First-principles data

- NiBaTe₃ [C2/m, monoclinic]: r²SCAN calculated band gap 0.00 eV
- RhBa₃As₃ [C2/m, monoclinic], spin polarisation off: r²SCAN calculated band gap 0.00 eV
- TlSbO₃ [R3̄, rhombohedral]: r²SCAN calculated band gap 2.99 eV
- V₃NaO₆ [P2₁/c, monoclinic]: HSE calculated band gap 0.89 eV
- PtGeF₆ [Fm3̄m, cubic]: HSE calculated band gap 2.94 eV
- Na2CoAlO4 [P2/c]: HSE calculated band gap 4.58 eV
- NbGdSiN₄ [Cc, monoclinic]: r²SCAN calculated band gap 2.28 eV
- TaHfN₃ [P6/mmm, hexagonal]: r²SCAN calculated band gap 0.00 eV
- MoMg₂O₄ [Fd3̄m, cubic]: r²SCAN calculated band gap 1.30 eV
- MnLaSbTe [P4/nmm, tetragonal]: HSE calculated band gap 0.00 eV
- Y3TiO6 [P21/c]: r2SCAN+U calculated band gap 1.67 eV
- NiLaSb [F4̄3m, cubic]: HSE calculated band gap 0.68 eV